First-principles data

crystal & symmetry & system & functional & E_a for Na diffusion (perfect crystal, uMLIP-MD) [eV] \\
\hline
trigonal Na6Ba3Zr26N39 & P3 & element: Na, temperature: 600, vacancies: 0 & PET-MAD, by classical dynamics & 0.38 \\